crystal  symmetry  system  functional  remark  result
SrCaSi$_4$  I$\bar{4}$m2, No. 119  Mg-for-Ca substitution ($\mathrm{Mg_{Ca}}$), substituted fraction x = 1/5  r2SCAN  -  DOS within ~0.4 eV of E$_F$ 0.278 states/eV per atom
Pd$_2$AgSn  Fm$\bar{3}$m, No. 225  Ni-for-Pd substitution ($\mathrm{Ni_{Pd}}$), dopant: Ni, 25%  HSE06  -  DOS within ~0.4 eV of E$_F$ 0.339 states/eV per atom
TiAu$_2$  I4/mmm, No. 139  Mg-for-Ti substitution ($\mathrm{Mg_{Ti}}$), dopant: Mg, 20%  PBEsol  -  DOS within ~0.4 eV of E$_F$ 0.502 states/eV per atom; total magnetic moment per cell 0.000 μ_B; largest local magnetic moment (spin contribution) 0.000 μ_B
CeSF  P4/nmm, No. 129  neutral F vacancy defect ($\mathrm{Vac_{F}}$), 24-atom host supercell  PBEsol  -  DOS within ~0.4 eV of E$_F$ 2.418 states/eV per atom; spin polarization near the Fermi level 83.31 %; total magnetic moment per cell 8.054 μ_B; largest local magnetic moment (spin contribution) 0.861 μ_B
Ba$_2$RhBiN  P4/mmm, No. 123  B-for-N substitution ($\mathrm{B_{N}}$), substituted fraction x = 1/6  HSE06  -  DOS within ~0.4 eV of E$_F$ 0.355 states/eV per atom
Zr$_5$C$_4$N  C2/m, No. 12  -  HISS  -  DOS within ~0.4 eV of E$_F$ 0.120 states/eV per atom
SrRhCoSi$_2$  I$\bar{4}$m2, No. 119  neutral Rh-on-Co antisite defect ($\mathrm{Rh_{Co}}$), 25-atom host supercell  HSE06  -  DOS within ~0.4 eV of E$_F$ 0.237 states/eV per atom
Ti$_{10}$PtSb$_5$  I422, No. 97  neutral Ti-on-Sb antisite defect ($\mathrm{Ti_{Sb}}$) (next to 2 Pt and 8 Ti), 32-atom host supercell  r2SCAN+SOC  -  DOS within ~0.4 eV of E$_F$ 0.873 states/eV per atom
zeta-Ti$_4$N$_3$  -  -  SCAN+rVV10  doubtful: the average over energy may be far from the value at the Fermi level itself, and can even change the other way  DOS within ~0.4 eV of E$_F$ 0.446 states/eV per atom
NbW$_4$CN$_4$  P3m1, No. 156  As-for-N substitution ($\mathrm{As_{N}}$) (site 2 of 4), substituted fraction x = 1/16  optPBE-vdW  -  DOS within ~0.4 eV of E$_F$ 0.306 states/eV per atom
Zr$_3$Co$_4$Ge$_2$Si$_2$  Immm, No. 71  neutral Si vacancy defect ($\mathrm{Vac_{Si}}$), 33-atom host supercell  MS-B86bl  -  DOS within ~0.4 eV of E$_F$ 0.687 states/eV per atom
Ba$_6$Os$_2$N$_6$O  R$\bar{3}$, No. 148  neutral O self-interstitial ($\mathrm{O_{i}}$), 30-atom host supercell  MVS  doubtful  DOS within ~0.4 eV of E$_F$ 0.359 states/eV per atom; spin polarization near the Fermi level 7.74 %; total magnetic moment per cell 1.289 μ_B; largest local magnetic moment (spin contribution) 0.730 μ_B
HfMoAs  P31m  Ga substituting for As (9-fold site), 1 in 9  HSE12s  -  DOS within ~0.4 eV of E$_F$ 0.461 states/eV per atom
PdIn  Pm-3m  Y substituting for Pd, 1 in 16  WC  -  DOS within ~0.4 eV of E$_F$ 0.425 states/eV per atom
RuAgSn$_4$  Fmmm, No. 69  As-for-Sn substitution ($\mathrm{As_{Sn}}$), substituted fraction x = 1/16  HSE06  -  DOS within ~0.4 eV of E$_F$ 0.262 states/eV per atom
Ti$_2$Sn  Cmcm, No. 63  Ga-for-Sn substitution ($\mathrm{Ga_{Sn}}$), substituted fraction x = 1/12  HSE06  doubtful: it relaxed to a cell whose proportions differ from the given one's by over 8%  DOS within ~0.4 eV of E$_F$ 0.690 states/eV per atom